Simulation summary

Sc-O bond breaking by H<sub>3</sub>PO<sub>4</sub>(aq) in Sc<sub>2</sub>O<sub>3</sub> modeled as a ScF<sub>2</sub>(H<sub>2</sub>O)-OSc(OH)<sub>2</sub>(H<sub>2</sub>O) cluster, 3 further explicit waters, etchant at 1 mol/L, a path on which the metal first binds the new group by ωB97M-V/C-PCM//B3LYP-D4 (remark: this method missed its lab check; in ωB97M-V/SMD it lies below a neighboring minimum, so is no barrier from that side; includes the metal's uptake of water; the metal may hold too few waters; forms with a further bridge, which can be much lower, were left out) => Gibbs energy of the second transition state relative to the separated reactants (H transfer, 25 °C) -150.9 kJ/mol
Zn-doped zinc-blende BeO (16.7% of cations replaced), stress-free, one quasi-random Be40Zn8O48 cell by DFT (PBEsol) (remark: not checked against measurements) => lattice constant a 3.925 Å
Si vacancy near the 4H-SiC/nitrided SiO<sub>2</sub> interface, polar faces, 3.2 Å into the 4H-SiC from interface 1, the Si face, (0001), of 4H-SiC against nitrided SiO2, at a site bonded to 4 C by r2SCAN meta-GGA (remark: one site in one model; the same calculation in HSE06 missed its lab check) => transition level above valence band of 4H-SiC (-2/-3) 2.41 eV
clean anatase TiO<sub>2</sub> (001) slab, etch step *Ti + *OH + HCl(g) → *Ti-Cl + H2O(g) (HCl turning OH into H2O; once the site has reacted with 1 HCl), 1.28 nm² cell by rev-vdW-DF2//r²SCAN+rVV10 (remark: not checked against measurements; a higher saddle may lie on the way; a lower path may exist; a spin crossing wasn't calculated; other bonds change too; the path doesn't form the gaseous product; the saddle covers only a later part of the step; the saddle covers only part of the step; the surface is metastable, as it has a lower form) => reverse barrier (from the adsorbed products) 1.75 eV
Si<sub>3</sub>N<sub>4</sub> on the polar planes of Al<sub>0.25</sub>Ga<sub>0.75</sub>N, Si atom (bonded to 1 H at 1.51 Å and 3 N at 1.68 to 1.78 Å; 2.3 Å from the defect's centre; 2.1 Å into the amorphous Si3N4 from the interface at the metal face (0001) of Al0.25Ga0.75N) at interstitial H (charge +1; 1.8 Å into the amorphous Si3N4 from the interface at the metal face (0001) of Al0.25Ga0.75N) in a stack by PBEsol ΔSCF on HSE06 geometries (remark: atoms' shifts narrowly missed their lab check; one small model of the interface; includes a wider rearrangement of the stack; a bond of the stack has broken; the frozen core made Si's shifts 12% too large in test molecules) => core-level Si 2p binding-energy shift (relative to the mean line inside the amorphous Si3N4 without the defect) -0.77 eV, initial-state part of the Si 2p shift (relative to the mean line inside the amorphous Si3N4 without the defect) -0.69 eV, final-state (screening) part of the Si 2p shift (relative to the mean line inside the amorphous Si3N4 without the defect) -0.08 eV
Si–C bond cleavage by HF in the low-k organosilicate cluster model Si(OH)<sub>3</sub>-CH<sub>3</sub> in aqueous solution, 2 further explicit waters, etchant at 1 mol/L, an alternative to the lowest path found, associative path by LC-ωPBE-D3(BJ)/SMD//B3LYP-D4 (remark: this method missed its lab check) => Gibbs energy barrier at 25 °C (largest rise from the reactants or any minimum reached first) 176.8 kJ/mol
OH-terminated α-cristobalite SiO<sub>2</sub>(101), 4.9 single SiOH/nm², reaction O-V(NMe2)3* → O-VH(NMe2)2* + MeN=CH2 (β-hydride elimination; following O-H* + V(NMe2)4 → O-V(NMe2)3* + HNMe2; the grafted V is bonded to one O of the surface), 1.63 nm² cell by ωB97M-V//r²SCAN+rVV10 (remark: not checked against measurements; the reference surface isn't in its lowest form) => activation barrier (from the start of the path) 2.13 eV, reverse barrier (from the adsorbed products) 0.74 eV, overall barrier (largest rise from any state to a later one, desorption included) 2.25 eV
indium replacing one tantalum atom 3.3 Å below the nitrogen-terminated (10-11) face of ε-phase TaN by rev-vdW-DF2 (remark: this method missed its lab check on pure metals) => substitution energy (In taken from gaseous InH3 minus 3/2 H2, Ta returned to solid Ta) 2.30 eV
pristine Cu(111), O atom (in C4CoO4; bonded to C; O-C 1.14 Å; one of 2 alike) of reacted Co2(CO)8 (split into 2 × C4CoO4 (on Cu)), coverage 1.14 per nm² by PBEsol ΔSCF on r²SCAN+rVV10 geometries (remark: not checked against measurements; other products may be lower; a charge-transfer final state, so the main line may lie higher) => core-level O 1s binding-energy shift (relative to O bonded to C in gaseous Co2(CO)8, a mean over 6 such atoms, after adding the adsorbate-free surface's work function) -1.99 eV
amorphous In-Ga-Zn-O (In:Ga:Zn = 1:4:1), O atom (bonded to 3 Ga; 3.10 Å from the defect) (the higher in coupling of 2 such) at interstitial H (charge -1; as H on metal; nearest metals Ga at 1.7 Å, Ga at 1.8 Å, Ga at 2.6 Å, Zn at 2.7 Å and In at 3.1 Å) by HSE06 on r²SCAN geometries (remark: such values missed their lab check; a learned potential made the glass; usually not the lowest form at this charge) => quadrupole coupling C_Q of ¹⁷O 6.36 MHz
amorphous InGaZnO<sub>4</sub> cooled from the melt at 3 K/ps, Zn atom (neighbours O at 2.00, 2.00, 2.19 and 2.28 Å; H at 1.59 Å; nearest metal Zn at 2.96 Å; 1.59 Å from the defect) at interstitial H (charge -1; as H on metal; nearest metals Zn at 1.6 Å, Ga at 1.7 Å, Zn at 3.0 Å, Ga at 3.2 Å and In at 3.3 Å) by r2SCAN meta-GGA (remark: not checked against measurements; a learned potential made the glass; usually not the lowest form at this charge; without the cell's charged background, about 0.2 eV higher per unit of positive charge; with the core hole its sign may differ) => initial-state Zn 1s binding-energy shift (relative to its element's mean in the defect-free film) 0.60 eV, initial-state Zn 1s binding-energy shift (relative to the same atom without the defect) 0.23 eV
cobalt (Fm-3m), interstitial Br diffusion, ferromagnetic, on the way Br takes a site of Co and pushes that atom out by PBEsol + harmonic transition-state theory on rescaled RPBE geometries and vibrations (remark: not checked against measurements; the small cell strains the interstitial, raising its energy; the small cell strains the saddle, raising its energy; one saddle of the network is mostly a move of host atoms, with an assumed prefactor; most of the impurity would be trapped at vacancies, so a measured diffusivity would be lower) => log10 of the diffusivity in m²/s (100 °C) -17.8, log10 of the diffusivity in m²/s (400 °C) -12.7, log10 of the diffusivity in m²/s (800 °C) -10.5, activation energy of diffusion (Arrhenius slope at 400 °C) 0.81 eV, log10 of the diffusion prefactor D0 in m²/s (400 °C) -6.6